Computed values

Crystal, Symmetry, experiment, Functional, Result
Ba₂HfSnO₆, "Fm-3m, cubic", -, r²SCAN, ρ 7.75 g/cc; energy relative to competing phases -8 meV per atom; atomization energy per atom 6.15 eV/atom
RbInCrF₄, "Cccm, orthorhombic", -, r2SCAN+U, ρ 3.79 g/cc; energy relative to competing phases 227 meV per atom
NiMnF8, C2/m, -, r2SCAN+U, ρ 3.74 g/cc; energy relative to competing phases 69 meV per atom; DOS at the Fermi level 0.28 per eV per atom
Y2MgGe2, Immm, -, r²SCAN, ρ 5.14 g/cc; atomization energy per atom 4.31 eV/atom; DOS at the Fermi level 0.572 per eV per atom
FeAl₂O₄, "I4₁/amd, tetragonal", "FeAl2O4 (spinel, Fd-3m): density 4.256 g/cm³ (X-ray)", r2SCAN+rVV10, ρ 4.31 g/cc; energy relative to competing phases 59 meV per atom; atomization energy per atom 6.17 eV/atom
TlCu₂PdO₄, "I4/mmm, tetragonal", -, r2SCAN+rVV10, ρ 8.15 g/cc; energy relative to competing phases 41 meV per atom; atomization energy per atom 4.05 eV/atom; DOS at the Fermi level 0.03 per eV per atom
KBa₂Zn₂N₃, "I4/mmm, tetragonal", -, r²SCAN, ρ 4.60 g/cc; energy relative to competing phases 89 meV per atom; atomization energy per atom 3.16 eV/atom
TaCo₂PH, "Cmcm, orthorhombic", -, r²SCAN, ρ 10.87 g/cc; atomization energy per atom 4.98 eV/atom; DOS at the Fermi level 0.539 per eV per atom
Li₂ScPd, "F-43m, cubic", -, GGA-PBE, ρ 4.06 g/cc; atomization energy per atom 3.10 eV/atom; DOS at the Fermi level 0.71 per eV per atom
YRhGe, "Pnma, orthorhombic", -, r²SCAN, ρ 7.83 g/cc; energy relative to competing phases -31 meV per atom; atomization energy per atom 5.53 eV/atom; DOS at the Fermi level 0.40 per eV per atom
Lu₂RhAu₃In₂, "P-4m2, tetragonal", -, r²SCAN, ρ 13.55 g/cc; energy relative to competing phases 71 meV per atom; atomization energy per atom 4.35 eV/atom; DOS at the Fermi level 0.44 per eV per atom
Cs2TlCuF6, Fm-3m, -, r2SCAN+rVV10, ρ 6.03 g/cc; energy relative to competing phases 23 meV per atom; atomization energy per atom 3.76 eV/atom